Relaxed structures from a DFT study of MoO2Cl2 adsorbed on bare GaSb(110)

They can include metastable forms and reference structures, such as a clean host or a free molecule. Learned potentials proposed many of the starting structures, and made any amorphous part.

A slab (Cl2Ga30MoO2Sb30), relaxed in r2SCAN+rVV10 with the first 24 atoms held:
65
Lattice="12.9496 0 0 0 12.209 0 0 0 30" pbc="T T F"
Sb 2.157 4.775 5.002
Sb 6.475 4.777 5
Sb 10.793 4.775 5.002
Sb 2.159 10.876 5
Sb 6.475 10.875 5.001
Sb 10.791 10.876 5
Ga 0 3.484 5.759
Ga 4.317 3.487 5.758
Ga 8.633 3.487 5.758
Ga 0 9.585 5.756
Ga 4.316 9.586 5.758
Ga 8.633 9.586 5.758
Sb 0 1.48 7.437
Sb 4.318 1.482 7.436
Sb 8.632 1.482 7.436
Ga 2.156 6.043 7.356
Ga 6.475 6.041 7.355
Ga 10.794 6.043 7.356
Sb 0 7.59 7.443
Sb 4.316 7.584 7.438
Sb 8.634 7.584 7.438
Ga 2.16 12.147 7.351
Ga 6.475 12.145 7.352
Ga 10.789 12.147 7.351
Ga 0.004 3.082 9.543
Sb 10.79 10.635 9.548
Ga 4.321 3.039 9.595
Ga 8.62 3.073 9.552
Sb 2.168 4.597 9.599
Sb 6.469 4.61 9.61
Sb 10.784 4.609 9.599
Ga 0.023 9.123 9.605
Ga 4.317 9.094 9.619
Ga 8.612 9.121 9.6
Sb 2.175 10.666 9.587
Sb 6.461 10.668 9.593
Ga 10.788 0.047 11.628
Sb 0.016 1.517 11.639
Sb 4.313 1.485 11.747
Sb 8.614 1.529 11.668
Sb 4.307 7.524 11.781
Sb 0.003 7.553 11.758
Sb 8.65 7.596 11.783
Ga 2.145 12.156 11.793
Ga 6.483 12.166 11.798
Ga 2.147 5.957 11.915
Ga 6.495 5.999 11.919
Ga 10.79 5.995 11.903
Ga 0.15 9.56 13.426
Ga 4.3 9.567 13.402
Ga 4.315 3.455 13.485
Ga 8.481 9.62 13.453
Ga 8.687 3.278 13.625
Ga 12.882 3.194 13.658
Sb 10.819 10.842 13.898
Sb 2.104 4.642 14.238
Sb 6.51 4.68 14.242
Sb 10.798 4.736 14.217
Sb 2.201 10.942 14.197
Sb 6.386 10.951 14.203
O 12.562 1.598 14.906
Cl 8.975 1.179 15.267
Mo 11.348 0.779 15.859
O 12.054 11.758 16.75
Cl 10.868 2.315 17.485

A slab (Cl2Ga30MoO2Sb30), relaxed in r2SCAN+rVV10 with the first 24 atoms held:
65
Lattice="12.9496 0 0 0 12.209 0 0 0 30" pbc="T T F"
Sb 2.157 4.775 5.002
Sb 6.475 4.777 5
Sb 10.793 4.775 5.002
Sb 2.159 10.876 5
Sb 6.475 10.875 5.001
Sb 10.791 10.876 5
Ga 0 3.484 5.759
Ga 4.317 3.487 5.758
Ga 8.633 3.487 5.758
Ga 0 9.585 5.756
Ga 4.316 9.586 5.758
Ga 8.633 9.586 5.758
Sb 0 1.48 7.437
Sb 4.318 1.482 7.436
Sb 8.632 1.482 7.436
Ga 2.156 6.043 7.356
Ga 6.475 6.041 7.355
Ga 10.794 6.043 7.356
Sb 0 7.59 7.443
Sb 4.316 7.584 7.438
Sb 8.634 7.584 7.438
Ga 2.16 12.147 7.351
Ga 6.475 12.145 7.352
Ga 10.789 12.147 7.351
Ga 12.945 3.083 9.543
Sb 2.159 10.635 9.548
Ga 8.628 3.04 9.595
Ga 4.329 3.074 9.552
Sb 2.165 4.609 9.599
Sb 6.48 4.61 9.61
Sb 10.781 4.597 9.599
Ga 4.337 9.122 9.6
Ga 8.632 9.094 9.619
Ga 12.926 9.123 9.605
Sb 6.488 10.668 9.593
Sb 10.774 10.666 9.587
Ga 2.161 0.048 11.628
Sb 12.933 1.518 11.639
Sb 4.334 1.53 11.669
Sb 8.636 1.486 11.747
Sb 8.642 7.525 11.781
Sb 4.298 7.597 11.783
Sb 12.946 7.554 11.758
Ga 6.466 12.167 11.798
Ga 10.804 12.157 11.793
Ga 2.159 5.996 11.902
Ga 6.453 6.001 11.918
Ga 10.801 5.957 11.915
Ga 8.647 9.568 13.402
Ga 12.798 9.561 13.426
Ga 8.633 3.456 13.485
Ga 4.466 9.621 13.453
Ga 4.262 3.281 13.624
Ga 0.067 3.196 13.658
Sb 2.129 10.844 13.898
Sb 10.845 4.643 14.238
Sb 2.15 4.737 14.217
Sb 6.439 4.682 14.242
Sb 10.747 10.943 14.197
Sb 6.561 10.952 14.203
O 0.385 1.6 14.904
Cl 3.972 1.18 15.268
Mo 1.599 0.781 15.858
O 0.893 11.761 16.75
Cl 2.079 2.318 17.483

A slab (Cl2Ga30MoO2Sb30), relaxed in r2SCAN+rVV10 with the first 24 atoms held:
65
Lattice="12.9496 0 0 0 12.209 0 0 0 30" pbc="T T F"
Sb 2.157 4.775 5.002
Sb 6.475 4.777 5
Sb 10.793 4.775 5.002
Sb 2.159 10.876 5
Sb 6.475 10.875 5.001
Sb 10.791 10.876 5
Ga 0 3.484 5.759
Ga 4.317 3.487 5.758
Ga 8.633 3.487 5.758
Ga 0 9.585 5.756
Ga 4.316 9.586 5.758
Ga 8.633 9.586 5.758
Sb 0 1.48 7.437
Sb 4.318 1.482 7.436
Sb 8.632 1.482 7.436
Ga 2.156 6.043 7.356
Ga 6.475 6.041 7.355
Ga 10.794 6.043 7.356
Sb 0 7.59 7.443
Sb 4.316 7.584 7.438
Sb 8.634 7.584 7.438
Ga 2.16 12.147 7.351
Ga 6.475 12.145 7.352
Ga 10.789 12.147 7.351
Sb 2.159 4.508 9.524
Ga 4.351 3.013 9.598
Ga 8.635 2.973 9.635
Ga 12.917 3.013 9.598
Sb 6.497 4.558 9.591
Sb 10.771 4.559 9.59
Ga 8.631 9.145 9.596
Ga 4.331 9.184 9.553
Ga 12.932 9.192 9.555
Sb 2.159 10.712 9.588
Sb 6.484 10.716 9.61
Sb 10.777 10.718 9.611
Ga 2.155 6.134 11.583
Sb 12.939 7.619 11.649
Sb 4.324 7.62 11.655
Sb 8.63 7.588 11.747
Sb 8.635 1.419 11.819
Sb 4.319 1.48 11.77
Sb 12.946 1.476 11.768
Ga 6.46 6.056 11.793
Ga 10.8 6.059 11.79
Ga 2.159 12.13 11.862
Ga 6.457 12.073 11.94
Ga 10.812 12.064 11.946
Ga 4.444 3.493 13.445
Ga 8.625 3.484 13.431
Ga 12.803 3.494 13.433
Ga 8.638 9.543 13.502
Ga 0.129 9.301 13.663
Ga 4.211 9.328 13.652
Sb 2.147 4.771 13.863
Sb 6.513 4.858 14.206
Sb 10.739 4.86 14.201
Sb 2.162 10.905 14.176
Sb 6.418 10.727 14.253
Sb 10.867 10.71 14.257
O 0.758 7.714 14.941
O 3.605 7.76 14.969
Mo 2.189 7.083 15.703
Cl 2.396 5.226 17.137
Cl 2.071 8.293 17.643
